Calculations on neutral Al on the Ga site (Al_Ga) (4-fold site) in Al1 As1 Ga1 N1 (P3m1) (32-site supercell, all Δμ = 0 relative to the elemental phases) with DFT (r2SCAN) yield a defect formation enthalpy ΔHf of -1.61 eV.
Calculations on neutral Nb on the Li site (Nb_Li) (next to 2 Cu, 2 Li, 6 Nb and 1 Zr) in Li-Zr-Nb-Cu compound LiZrNbCu (Pmm2) (32-site supercell, all Δμ = 0 relative to the elemental phases) with DFT (PBE) yield a defect formation enthalpy ΔHf of 0.34 eV.
Calculations on a neutral As vacancy (site 4 of 6) in AlB5As6 (Pm) (24-atom cell, from the pure elements) with DFT (PBEsol) (remark: doubtful) yield a defect formation enthalpy ΔHf of 1.94 eV.
Calculations on a neutral O-site vacancy (V_O) (site 6 of 7) in Mg2Zn5O7 (magnesium zinc oxide) (R3m) (42-site supercell, all Δμ = 0 relative to the elemental phases) with r2SCAN+D4 yield a defect formation enthalpy ΔHf of 4.79 eV.
With DFT-LDA, we obtain for a neutral Sn-site vacancy (V_Sn) in SnHfO4 (tin hafnium oxide) (Cmmm) (24-site supercell, all Δμ = 0 relative to the elemental phases) (remark: doubtful: it includes the strain energy of another functional's geometry) a defect formation enthalpy ΔHf of 12.34 eV.
Calculations on neutral Ag on the Na site (Ag_Na) in NaAgO (sodium silver oxide) (I4/mmm) (36-site supercell, all Δμ = 0 relative to the elemental phases) with PBEsol+D3 (remark: doubtful: it includes the strain energy of another functional's geometry) yield a defect formation enthalpy ΔHf of 2.44 eV.
Calculations on neutral Hg on the Zn site (Hg_Zn) in CdHgZnS3 (cadmium mercury zinc sulfide) (P3m1) (24-atom supercell, +2% in-plane biaxial strain, (0001)-oriented in the ordered crystal's frame, pure-element reservoirs) with DFT (PBE) yield a defect formation enthalpy ΔHf of 1.07 eV.
Calculations on a neutral O-site vacancy (V_O) (site 2 of 6) in Hf3 N4 O6 Zr3 (Cm) (32-site supercell, all Δμ = 0 relative to the elemental phases) with DFT-LDA (remark: doubtful: it includes the strain energy of another functional's geometry) yield a defect formation enthalpy ΔHf of 7.46 eV.
With DFT (PBEsol), we obtain for a neutral Cd-site vacancy (V_Cd) (site 2 of 6) in Cd6 S1 Se5 (P3m1) (36-site supercell, all Δμ = 0 relative to the elemental phases) a defect formation enthalpy ΔHf of 3.29 eV.
Calculations on a neutral Pb vacancy (site 1 of 2) in Pb3Ti2SnO9 (Cmm2) (30-atom cell, from the pure elements) with SevenNet-l3i5 (machine-learned potential) yield a defect formation enthalpy ΔHf of 3.76 eV.
Calculations on a neutral Se-site vacancy (V_Se) (site 1 of 7) in Mo4 S1 Se7 (P3m1) (36-site supercell, all Δμ = 0 relative to the elemental phases) with r2SCAN+D3(BJ) yield a defect formation enthalpy ΔHf of 3.12 eV.
With PBEsol+D3, we obtain for a neutral Cl interstitial in La2NCl3 (Ibam) (24-atom cell, from the pure elements) (remark: doubtful: it includes the strain energy of another functional's geometry) a defect formation enthalpy ΔHf of 0.03 eV.
With PET-MAD-S 1.6 (machine-learned potential), we obtain for a neutral Si-site vacancy (V_Si) (site 3 of 7) in Ge3 Si7 (Cm) (silicon-rich, 30 atoms/cell) a defect formation enthalpy ΔHf of 3.79 eV.
With MACE-MPA-0 (machine-learned potential), we obtain for a neutral O vacancy (site 1 of 6) in GaAl3O6 (Cm) (30-atom cell, from the pure elements) a defect formation enthalpy ΔHf of 7.26 eV.
Calculations on a neutral Mo-on-V antisite in MoVS2Te2 (P3m1) (24-atom cell, from the pure elements) with PBE+D3(BJ) yield a defect formation enthalpy ΔHf of 0.38 eV.
Calculations on neutral Si on the Te site (Si_Te) in Ge1 Hf2 Si1 Te2 (P-4m2) (24-site supercell, all Δμ = 0 relative to the elemental phases) with MACE-MPA-0 (machine-learned potential) yield a defect formation enthalpy ΔHf of 1.60 eV.
With PBEsol+D3(BJ), we obtain for a neutral C-site vacancy (V_C) in C2 Cd1 O6 Zn1 (R-3) (40-site supercell, all Δμ = 0 relative to the elemental phases) (remark: doubtful: it includes the strain energy of another functional's geometry) a defect formation enthalpy ΔHf of 9.69 eV.
With DFT-LDA, we obtain for a neutral Se vacancy (site 3 of 4) in MoSSe (P3m1) (36-atom cell, from the pure elements) (remark: doubtful: it includes the strain energy of another functional's geometry) a defect formation enthalpy ΔHf of 2.91 eV.
With MACE-MPA-0 (machine-learned potential), we obtain for neutral interstitial Sn (Sn_i) in alpha-Sn (32-site supercell, all Δμ = 0 relative to the elemental phases) a defect formation enthalpy ΔHf of 1.85 eV.
Calculations on a neutral I vacancy in Hf2Si2PI (P4mm) (24-atom cell, from the pure elements) with DFT (r2SCAN) (remark: doubtful: it includes the strain energy of another functional's geometry) yield a defect formation enthalpy ΔHf of 2.75 eV.
Calculations on neutral Al on the C site (Al_C) (6-fold site) in Al8 C3 N4 (R-3m) (45-site supercell, all Δμ = 0 relative to the elemental phases) with PET-OMAD-S (machine-learned potential) yield a defect formation enthalpy ΔHf of 5.76 eV.
Calculations on a neutral P-site vacancy (V_P) in As1 In4 P3 (P-43m) (32-site supercell, all Δμ = 0 relative to the elemental phases) with DFT (r2SCAN) yield a defect formation enthalpy ΔHf of 2.90 eV.
Calculations on a neutral Ga-site vacancy (V_Ga) in zinc-blende GaSb (antimony-rich, 32 atoms/cell) with DFT (r2SCAN) (remark: doubtful) yield a defect formation enthalpy ΔHf of 1.47 eV.
Calculations on neutral S on the Os site (S_Os) in erlichmanite (OsS2) (sulfur-rich, 24 atoms/cell) with DFT (PBE) yield a defect formation enthalpy ΔHf of 3.34 eV.
With PBE+D3(BJ), we obtain for a neutral P interstitial in AlB3P4 (P-43m) (32-atom cell, from the pure elements) (remark: doubtful: it includes the strain energy of another functional's geometry) a defect formation enthalpy ΔHf of 3.68 eV.
With DFT (PBE), we obtain for a neutral Sc-on-In antisite in ScCu2InO4 (P-3m1) (under -1% of biaxial strain in the (0001) plane, 32-atom cell, from the pure elements) a defect formation enthalpy ΔHf of -4.79 eV.
With MACE-MPA-0 (machine-learned potential), we obtain for a neutral Sn vacancy in Ta3Sn (Pm-3n) (32-atom cell, Sn-rich) a defect formation enthalpy ΔHf of 3.47 eV.
With DFT (PBE), we obtain for a neutral Hf-site vacancy (V_Hf) (next to 4 C and 2 N) in C3 Hf4 N1 (Pm-3m) (32-site supercell, all Δμ = 0 relative to the elemental phases) (remark: doubtful: it includes the strain energy of another functional's geometry) a defect formation enthalpy ΔHf of 6.79 eV.
With DFT (r2SCAN), we obtain for a neutral interstitial C atom (C_i) in TaWMoN3 (tantalum tungsten molybdenum nitride) (R3) (24-site supercell, all Δμ = 0 relative to the elemental phases) (remark: doubtful) a defect formation enthalpy ΔHf of 3.82 eV.
Calculations on neutral Sb on the Te site (Sb_Te) (site 2 of 2) in a sheet of Ga1 Sb3 Se4 Te2 (20-site supercell, all Δμ = 0 relative to the elemental phases) with PBE+D3(BJ) (remark: doubtful: it includes the strain energy of another functional's geometry) yield a defect formation enthalpy ΔHf of 1.15 eV.
With DFT-LDA, we obtain for a neutral Ga interstitial in InGaN2 (P3m1) (36-atom cell, from the pure elements) (remark: doubtful: it includes the strain energy of another functional's geometry) a defect formation enthalpy ΔHf of 4.97 eV.
With PET-OMat-S (machine-learned potential), we obtain for a neutral interstitial C atom (C_i) in HfZr2N3 (hafnium zirconium nitride) (P-3m1) (36-site supercell, all Δμ = 0 relative to the elemental phases) a defect formation enthalpy ΔHf of 4.23 eV.